Calculated properties

DFT-r2SCAN gives the (221) surface of TmNi2RuBe2 in Cmmm (no spin) a work function of 4.07 eV.

DFT-r2SCAN gives the (111) surface of CrB-type YSi in Cmcm a work function of 3.61 eV.

DFT-r2SCAN gives Os<sub>2</sub>Zr<sub>3</sub>Hf<sub>3</sub>(110) surface in No. 123 a work function of 4.05 eV.

DFT-r2SCAN predicts that Ta<sub>2</sub>ZrC<sub>2</sub>(103) surface in No. 71 has a work function of 3.87 eV.

DFT-r2SCAN gives SnInPd(101) surface in No. 69 a work function of 4.34 eV.

DFT-r2SCAN predicts that the (103) facet of ErCo₂B₂ in I4/mmm (treated as non-magnetic) has a work function of 3.97 eV.

DFT-r2SCAN predicts that IrRuEr<sub>2</sub>(331) surface in No. 225 has a work function of 3.60 eV.

DFT-r2SCAN gives Ti<sub>3</sub>P(110) surface in No. 82 a work function of 3.29 eV.

DFT-r2SCAN gives In<sub>2</sub>Sc<sub>6</sub>N(331) surface in No. 225 a work function of 3.57 eV.

DFT-r2SCAN gives Ta<sub>2</sub>Zr<sub>3</sub>SiB<sub>8</sub>(0001) surface in No. 187 a work function of 5.07 eV.

DFT-r2SCAN predicts that the (131) surface of Pd4P in Cmmm has a work function of 5.00 eV.